TaSnS4 (P2/m), neutral Ta-on-Sn antisite, 24-atom cell | r²SCAN | density of states within about 0.4 eV of the Fermi level 0.293 states/eV per atom
insizwaite (Bi<sub>2</sub>Pt), Zn incorporated on the Pt sublattice (Zn<sub>Pt</sub>), dopant: Zn, 25% | r²SCAN | density of states within about 0.4 eV of the Fermi level 0.479 states/eV per atom
hexagonal Ru<sub>3</sub>LaSi<sub>2</sub> (#191) | PW91 | density of states within about 0.4 eV of the Fermi level 0.861 states/eV per atom
trigonal Pt<sub>2</sub>SSe<sub>3</sub> (#156) | optB88-vdW | density of states within about 0.4 eV of the Fermi level 0.228 states/eV per atom
monoclinic Si<sub>5</sub>C<sub>3</sub>Ge<sub>2</sub> (#8), neutral native Ge interstitial (Ge<sub>i</sub>), 30 atoms per supercell | GGA-PBEsol (remark: doubtful: the average over energy may be far from the value at the Fermi level itself, and can even change the other way) | density of states within about 0.4 eV of the Fermi level 0.169 states/eV per atom
monoclinic ZrHfTi<sub>2</sub>Cr<sub>2</sub>N<sub>6</sub> (#5) | r²SCAN | density of states within about 0.4 eV of the Fermi level 0.330 states/eV per atom | spin polarisation near the Fermi level -14.00 % | largest spin moment on one atom 2.808 μB
monoclinic NbVO<sub>4</sub> (#14), neutral O vacancy defect (Va<sub>O</sub>) (next to 1 Nb and 2 V), 36 atoms per supercell | r²SCAN | density of states within about 0.4 eV of the Fermi level 0.285 states/eV per atom | spin polarisation near the Fermi level 79.36 % | net spin moment of the cell 13.99 μB | largest spin moment on one atom 1.540 μB
hexagonal Sn<sub>3</sub>CuZr<sub>5</sub> (#193), neutral native Cu interstitial (Cu<sub>i</sub>), 36 atoms per supercell | r²SCAN | density of states within about 0.4 eV of the Fermi level 0.651 states/eV per atom
diamond cubic Sn, substitutional Si (Si<sub>Sn</sub>), substituted fraction x = 1/32 | LAK (remark: doubtful) | density of states within about 0.4 eV of the Fermi level 0.044 states/eV per atom
SnMo3S8 (P-6m2), neutral S vacancy (site 3 of 4), 36-atom cell | optB88-vdW | density of states within about 0.4 eV of the Fermi level 0.179 states/eV per atom
Hf3Ti3N4 (R32), neutral N interstitial, 40-atom cell | LAK | density of states within about 0.4 eV of the Fermi level 0.357 states/eV per atom
hexagonal ScTe (#194), Zr incorporated on the Sc sublattice (Zr<sub>Sc</sub>), dopant: Zr, 6.25% | GGA-PBEsol | density of states within about 0.4 eV of the Fermi level 0.611 states/eV per atom
trigonal Al<sub>3</sub>Ni<sub>2</sub>Co (#164) | GGA-PBEsol | density of states within about 0.4 eV of the Fermi level 0.593 states/eV per atom
TiN, Nb incorporated on the Ti sublattice (Nb<sub>Ti</sub>), dopant: Nb, 3.7% | r²SCAN | density of states within about 0.4 eV of the Fermi level 0.406 states/eV per atom
orthorhombic NbTiGe<sub>4</sub> (#22) | GGA-PBEsol | density of states within about 0.4 eV of the Fermi level 0.346 states/eV per atom
hexagonal MoWN<sub>2</sub> (#194), neutral Mo on the W site (Mo<sub>W</sub>), +0.75% biaxial epitaxial strain on (0001) (ordered-phase indexing), 32-atom simulation cell | AM05 | density of states within about 0.4 eV of the Fermi level 0.427 states/eV per atom